Computed values

monoclinic PbSnPd6In4 (space group No. 12), -0.5% (100) biaxial strain | r2SCAN | a-axis length: 14.03 Å | b-axis length: 4.623 Å | unit cell dimension c: 8.136 Å | volumetric mass density: 10.89 g cm⁻³ | average nearest-neighbor distance: 2.789 Å | d_min(Pd–first shell): 2.740 Å
monoclinic Ga9Mn3Y (space group No. 12), uniaxial [001] strain of +1.5% | PBEsol | a-axis length: 5.079 Å | b-axis length: 12.40 Å | unit cell dimension c: 6.721 Å | volumetric mass density: 7.454 g cm⁻³ | average nearest-neighbor distance: 2.558 Å | d_min(Mn–first shell): 2.486 Å
triclinic AlLi7 (space group No. 2) | r2SCAN | a-axis length: 5.105 Å | b-axis length: 5.173 Å | unit cell dimension c: 5.925 Å | volumetric mass density: 0.844 g cm⁻³ | average nearest-neighbor distance: 2.832 Å
tetragonal SnHgCu2S4 (space group No. 121), 4 GPa | r2SCAN | a-axis length: 5.499 Å | unit cell dimension c: 10.74 Å | volumetric mass density: 5.875 g cm⁻³ | average nearest-neighbor distance: 2.317 Å | d_min(S–first shell): 2.265 Å | first-shell S bond distance (max.): 2.531 Å [experiment: SnHgCu2S4 (stannite, I-42m) at ambient pressure: density 5.646 g/cm³ (300 K, X-ray); SnHgCu2S4 (velikite, stannite type, I-42m) at ambient pressure: a = 5.554, c = 10.911 Å]
monoclinic SnSi4Ge4C (space group No. 8), +1.5% (100) biaxial strain | r2SCAN | a-axis length: 19.95 Å | b-axis length: 3.859 Å | unit cell dimension c: 5.504 Å | volumetric mass density: 4.342 g cm⁻³ | average nearest-neighbor distance: 2.254 Å | d_min(Ge–first shell): 2.380 Å
cubic uranium dodecaboride (space group No. 225) | r2SCAN | a-axis length: 7.440 Å | volumetric mass density: 5.932 g cm⁻³ | average nearest-neighbor distance: 1.772 Å [experiment: a = 7.47 Å (D2f), density 5.82 g/cm³ (UB12 type, theoretical (X-ray) density)]
hexagonal AlNb3N2 (space group No. 194), -2% (0001) biaxial strain | r2SCAN | a-axis length: 3.025 Å | unit cell dimension c: 19.77 Å | volumetric mass density: 7.074 g cm⁻³ | average nearest-neighbor distance: 2.304 Å | d_min(Nb–first shell): 2.189 Å | first-shell Nb bond distance (max.): 2.219 Å
AuCoS2 (space group P2/c) | PBEsol | a-axis length: 6.714 Å | b-axis length: 3.313 Å | unit cell dimension c: 5.815 Å | volumetric mass density: 8.301 g cm⁻³ | average nearest-neighbor distance: 2.231 Å | interaxial angle β in the conventional cell: 98.09 deg